Computed values

Al2PbGeI2 (No. 156), free-standing 2D crystal, 1 layer by LDA -> cleavage energy 0.20 J/m^2